Simulation summary

## amorphous oxide of Ga and Zn in the atomic ratio 1:1, Zn atom (bonded to 4 O; 3.70 Å from the defect) at an O vacancy holding one H (charge +1; as H on metal; the missing O was bonded to 2 Ga and 1 Zn; nearest metals Zn at 1.9 Å, Ga at 2.1 Å, Ga at 2.2 Å, Ga at 3.2 Å and Zn at 3.2 Å)
HSE06 on r²SCAN geometries results
remark: such values missed their lab check; a learned potential made the glass
C_Q (e²qQ/h) of ⁶⁷Zn: 23.5 MHz

## neodymium-doped wurtzite GaN (4.17% of cation sites), relaxed lattice parameters and positions (zero stress), one Ga46Nd2N48 SQS, no configurational averaging
LDA results
remark: the same calculation in r2SCAN+rVV10 missed its lab check
in-plane optical dielectric constant (perpendicular to c): 5.88
extraordinary component of the high-frequency dielectric tensor, E ∥ c: 6.02

## monoclinic P21/c HfO2 with 6.25% cation-site Ba doping and 3.12% of O sites vacant for charge compensation, polar-phase (001) in-plane lattice, ε_∥ = 0%, this phase in its lowest-energy epitaxial orientation, single quasirandom Hf30Ba2O62 supercell
LDA results
remark: not checked against measurements
mean static relative permittivity at constant strain: 18.5
ε_⊥ at constant strain (long axis ∥ film normal, twofold axis in the film plane): 15.6
average high-frequency dielectric constant ε_∞: 4.95
lowest eigenvalue of the clamped static dielectric tensor: 15.4
intermediate principal low-frequency dielectric constant at constant strain, ionic plus electronic: 19.5
maximum principal value of the clamped static dielectric tensor (constant strain): 20.4

## gaseous Ni(CNMe), name: (methyl isocyanide)nickel
ωB97M-V//ωB97X-D3(BJ) results
remark: not checked against measurements; the double hybrid and the other functionals disagree; spin-contaminated
adiabatic electron affinity (AEA): 0.04 eV
E(neutral) − E(anion) at the anion's equilibrium geometry: 0.36 eV

## Nb(CH3)Cl/NbSi2(10-12) (Si-terminated)
RPBE//rev-vdW-DF2 results
remark: the same calculation in rev-vdW-DF2 missed its lab check
formation energy (reference phases: Nb(s), CH4(g), HCl(g), H2(g)): -0.91 eV

## gaseous In(OH)3⁻, doublet, anion of: trihydroxoindium
ωB97X-D3(BJ) results
ZPE: 1.012 eV
lowest harmonic frequency: 108 1/cm
highest normal-mode frequency (harmonic): 3864 1/cm

## PdSi (Pnma, No. 62), palladium monovacancy (V_Pd)
PBEsol + transition-state theory with r²SCAN vibrations results
remark: the same calculation in r2SCAN missed its lab check on diffusion in compounds; a lower path may exist
log10(D_defect,c / cm² s⁻¹) at 300 °C: -21.3

## wurtzite GaN alloyed with Mg and Ge at 12.5% and 12.5% of the cation sites, respectively, zero pressure, one Ga36Mg6Ge6N48 SQS, single-domain state
PBEsol results
remark: not checked against measurements
piezoelectric modulus e33: 0.83 C m⁻²
piezoelectric modulus e31: -0.43 C m⁻²
piezoelectric modulus e15: -0.30 C m⁻²
effective piezoelectric stress coefficient e31,f of a clamped film: -0.65 C m⁻²